[r2SCAN+rVV10] diamond (111) (H-terminated apart from the reacting site), reaction H(g) + CH3* → CH2* + H2(g) (abstraction by a radical) at a surface C atom, co-adsorbed H on an adjacent C, slab supercell with 0.88 nm² surface area per side (remark: this method missed its lab check on barriers): activation barrier (from the adsorbed state) = 0.32 eV, transition-state energy (relative to the separated reactants) = 0.21 eV, reverse barrier (from the adsorbed products) = 0.59 eV, overall barrier (largest rise from any state to a later one, desorption included) = 0.32 eV
[HSE06-D3(BJ)//r2SCAN+rVV10 with a CCSD(T) cluster correction] Ge(110) with a single hydrogen atom chemisorbed on each first-layer germanium atom, etch step (*Ge)(*GeH)2GeH + MeOH(g) → (*Ge)(*GeH)2Ge(OCH3) + H2(g) (MeOH replacing H), in-plane cell area of 1.36 nm² (remark: r2SCAN+rVV10 missed its lab check on barriers): activation barrier (from the adsorbed state) = 2.02 eV, transition-state energy (relative to the separated reactants) = 1.81 eV, reverse barrier (from the adsorbed products) = 1.97 eV, overall barrier (largest rise from any state to a later one, desorption included) = 2.02 eV
[optB88-vdW//r2SCAN+rVV10] bare Pt(111), reaction Mo(MeCp)(CO)2(NO) → C8H6MoNO3* + H* (by C-H scission; Mo(MeCp)(CO)2(NO) = dicarbonyl(methylcyclopentadienyl)(nitrosyl)molybdenum), 1.07 nm² cell (remark: r2SCAN+rVV10 missed its lab check on barriers; its electronic state is in doubt): activation barrier (from the adsorbed state) = 0.93 eV, transition-state energy (relative to the separated reactants) = -1.81 eV
[rev-vdW-DF2//r2SCAN+rVV10] clean Si(001)-2x1, reaction AsH2C(CH3)3(g) → AsHC(CH3)3* + H* (dissociative adsorption; AsHC(CH3)3 goes to the Si atom and H to the Ge atom) at neighbouring atoms of two dimers in one row (bare Si and bare Ge), surface supercell of 2.36 nm² (remark: r2SCAN+rVV10 missed its lab check on barriers; a state with two lone dangling bonds may have a lower, spin-polarized form): activation barrier (from the adsorbed state) = 0.44 eV, transition-state energy (relative to the separated reactants) = -0.83 eV, reverse barrier = 0.71 eV
[r2SCAN+rVV10] amorphous SiO2 film surface with an areal OH density of 4.1/nm², reaction O-H* + MoOCl4 → O-MoOCl3* + HCl at a full inhibitor layer of bis(dimethylamino)dimethylsilane (bound by SiMe2(NMe2)2 + H* → SiC4H12N* + C2H7N; 2.1 per nm²), less one molecule per cell,, supercell area of 1.45 nm² (remark: not checked against measurements; one patch of a glass that a learned potential made; the adsorbed precursor is ionized, so this holds only at about one per cell; the reference layer relaxed to a lower form; the slab has a lower form): activation barrier (from the adsorbed state) = 0.91 eV
[RPBE//r2SCAN+rVV10] otherwise H-covered 4H-SiC(0001) with bilayer steps, reaction PH3(g) → PH2* + H* (dissociative adsorption) at two neighbouring atoms of a step's edge (bare C and bare C), 2.62 nm² cell (remark: r2SCAN+rVV10 missed its lab check on barriers; a spin crossing wasn't calculated): activation barrier (from the adsorbed state) = 0.08 eV, transition-state energy (relative to the separated reactants) = -0.71 eV, reverse barrier = 2.05 eV
[RPBE//r2SCAN+rVV10] adsorbate-free amorphous HfO2, reaction HfCl4 → HfCl3* + Cl* (dissociative adsorption), simulation cell of area 1.19 nm² (remark: r2SCAN+rVV10 missed its lab check on barriers; a lower path may exist; one patch of a glass that a learned potential made): activation barrier (from the adsorbed state) = 0.68 eV, transition-state energy (relative to the separated reactants) = -0.16 eV, reverse barrier = 0.31 eV
[rev-vdW-DF2//r2SCAN+rVV10] AlN(10-10) passivated with NH2 on Al and H on N, one on each top-layer atom, reaction N-AlEt2* + H → N-AlEt* + C2H6 (ligand's removal by a hydrogen atom; following N-H* + AlEt3 → N-AlEt2* + C2H6; the grafted Al is bonded to one N and one NH2 of the surface), surface supercell of 0.93 nm² (remark: not checked against measurements): activation barrier (from the adsorbed state) = 0.50 eV, transition-state energy (relative to the separated reactants) = 0.29 eV, reverse barrier (from the adsorbed products) = 2.04 eV, overall barrier (largest rise from any state to a later one, desorption included) = 0.50 eV
[optB88-vdW//r2SCAN+rVV10] TiN (100), bare, reaction [C4H9S]* + TiCl4 → Cl* + [C4H9S]TiCl3 at a full inhibitor layer of butanethiol (bound by BuSH → C4H9S* + ½ H2; 5.6 per nm²), less one molecule per cell,, supercell area of 1.78 nm² (remark: not checked against measurements; from a constrained structure, not a true saddle; its electronic state is in doubt; the reference layer relaxed to a lower form): activation barrier (from the adsorbed state) = 1.15 eV
[optB88-vdW//r2SCAN+rVV10] NH2/NH-terminated amorphous Si3N4 (4.3 NH2/nm², 4.3 NH/nm²), reaction hexyne → C6H10* (in which the surface's Si-N bond parts; hexyne = 3-hexyne), supercell area of 1.16 nm² (remark: r2SCAN+rVV10 missed its lab check on barriers; its edge-sharing tetrahedra may be unusually reactive; one patch of a glass that a learned potential made; the adsorbed and transition states count from slightly different forms of the surface; the reference surface relaxed to a lower form; the slab has a lower form; the surface rearranged as it relaxed): activation barrier (from the adsorbed state) = 1.91 eV
[r2SCAN+rVV10] clean (010) surface of orthorhombic NiSi (Pnma, b < a and b < c), reaction SiMe3(NMe2) → SiMe3* + NMe2* (SiMe3(NMe2) = (dimethylamino)trimethylsilane), supercell area of 1.13 nm² (remark: this method missed its lab check on barriers; the slab has a lower form): activation barrier (from the adsorbed state) = 0.99 eV, transition-state energy (relative to the separated reactants) = -0.56 eV
[RPBE//r2SCAN+rVV10] clean (110) surface of molybdenum, reaction Hf(OtBu)4 → C16H35HfO4* + H* (by C-H scission; Hf(OtBu)4 = tetrakis(tert-butoxo)hafnium), supercell area of 1.54 nm² (remark: r2SCAN+rVV10 missed its lab check on barriers): activation barrier (from the adsorbed state) = 0.23 eV, transition-state energy (relative to the separated reactants) = 1.97 eV
[r2SCAN+rVV10] amorphous WO3 slab with a surface OH density of 4.1 per nm², modeling the native oxide on tungsten, reaction O-H* + MoO2Cl2 → O-MoOCl2(OH)*, supercell area of 1.46 nm² (remark: this method missed its lab check on barriers; one patch of a glass that a learned potential made): activation barrier (from the adsorbed state) = 0.30 eV, transition-state energy (relative to the separated reactants) = -0.46 eV
[RPBE//r2SCAN+rVV10] clean (001) surface of C54-TiSi2, reaction Ru(chd)(CO)3 → C9H7O3Ru* + H* (by C-H scission; Ru(chd)(CO)3 = tricarbonyl(1,3-cyclohexadiene)ruthenium), supercell area of 1.57 nm² (remark: r2SCAN+rVV10 missed its lab check on barriers; includes a rearrangement of the surface; the adsorbed molecule has a nearly broken bond; the slab has a lower form): activation barrier (from the adsorbed state) = 0.95 eV
[optB88-vdW//r2SCAN+rVV10] amorphous TiO2 with 4.1 OH per nm², reaction O-H* + MoOF4 → O-MoOF3* + HF, 1.46 nm² cell (remark: r2SCAN+rVV10 missed its lab check on barriers; one patch of a glass that a learned potential made): activation barrier (from the adsorbed state) = 0.59 eV, transition-state energy (relative to the separated reactants) = -0.71 eV
[r2SCAN+rVV10] hydroxylated α-Al2O3(0001) with 15.3 bridging OH/nm², reaction O-H* + BCl3 → O-BCl2* + HCl (first ligand exchange), surface supercell of 1.37 nm² (remark: this method missed its lab check on barriers): activation barrier (from the adsorbed state) = 0.35 eV, transition-state energy (relative to the separated reactants) = -1.15 eV
[r2SCAN+rVV10] clean Si(001)-2×1, with its top layer of As, reaction Sb (adatom) + As (top layer) → Sb (top layer) + As (adatom) (an adatom's exchange into the top layer), 2.36 nm² cell (remark: not checked against measurements; a lower path may exist): activation barrier = 1.58 eV, reverse barrier = 0.32 eV
[r2SCAN+rVV10] bare W(110), reaction Hf(NMe2)4 → C8H23HfN4* + H* (by C-H scission; Hf(NMe2)4 = tetrakis(dimethylamido)hafnium) at a full inhibitor layer of methanesulfonic acid (bound by MeSO3H → CH3SO3* + ½ H2; 6.1 per nm²), less one molecule per cell,, 1.48 nm² cell (remark: not checked against measurements; a lower path may exist; an unconfirmed saddle; its electronic state is in doubt; the inhibitors move aside, over an unknown barrier): activation barrier (from the adsorbed state) = 1.68 eV
[rev-vdW-DF2//r2SCAN+rVV10] Si(100)-2×1:H, with a single H on every dimer atom, reaction Si-H* + Ru(EtCp)(dmpd) → Si-Ru(dmpd)* + EtCpH (with further changes of bonds; Ru(EtCp)(dmpd) = (2,4-dimethylpentadienyl)(ethylcyclopentadienyl)ruthenium), supercell area of 1.18 nm² (remark: r2SCAN+rVV10 missed its lab check on barriers; a lower path may exist; crowded by its periodic images; the saddle covers only part of the step): activation barrier (from the adsorbed state) = 1.59 eV
[rev-vdW-DF2//r2SCAN+rVV10] hydroxylated monoclinic ZrO2(001), with 7.5 bridging OH per nm², reaction O-H* + AlEt3 → O-AlEt2* + C2H6 (first ligand exchange), 1.07 nm² cell (remark: r2SCAN+rVV10 missed its lab check on barriers): activation barrier (from the adsorbed state) = 0.22 eV, transition-state energy (relative to the separated reactants) = -1.32 eV, reverse barrier (from the adsorbed products) = 1.22 eV, overall barrier (largest rise from any state to a later one, desorption included) = 0.28 eV
[HSE06-D3(BJ)//r2SCAN+rVV10] HfF4(100) + 1 HfF4 unit, ligand transfer F* + BCl3 → Cl* + BFCl2, which hands Cl to the added Hf atom (originally bonded to 6 F), cell area 1.52 nm² (remark: r2SCAN+rVV10 missed its lab check on barriers; a higher saddle may lie on the way): activation barrier (from the adsorbed state) = 0.53 eV, transition-state energy (relative to the separated reactants) = -0.30 eV, reverse barrier (from the adsorbed products) = 0.35 eV, overall barrier (largest rise from any state to a later one, desorption included) = 0.53 eV
[optB88-vdW//r2SCAN+rVV10] clean (0001) surface of cobalt, reaction MoO2Br2 → MoOBr2* + O*, supercell area of 0.84 nm² (remark: r2SCAN+rVV10 missed its lab check on barriers; from a constrained structure, not a true saddle; the adsorbed molecule has a nearly broken bond): activation barrier (from the adsorbed state) = 0.59 eV
[rev-vdW-DF2//r2SCAN+rVV10] clean (111) surface of copper, reaction Si(nPr)Cl3 → Si(nPr)Cl2* + Cl* (Si(nPr)Cl3 = trichloro(propyl)silane), supercell area of 0.88 nm² (remark: r2SCAN+rVV10 missed its lab check on barriers): activation barrier (from the adsorbed state) = 0.90 eV, transition-state energy (relative to the separated reactants) = 0.33 eV
[HSE06-D3(BJ)//r2SCAN+rVV10] (010)-oriented β-Ga2O3 with a hydroxylated surface, 5.8 terminal and 5.8 bridge-bonded OH per nm², reaction O-H* + O-GaEt2* → (O)2GaEt* + C2H6 (later ligand exchange; following O-H* + GaEt3 → O-GaEt2* + C2H6; the grafted Ga is bonded to one O and one OH of the surface), surface supercell of 1.37 nm² (remark: r2SCAN+rVV10 missed its lab check on barriers): activation barrier = 0.72 eV, reverse barrier (from the adsorbed products) = 1.30 eV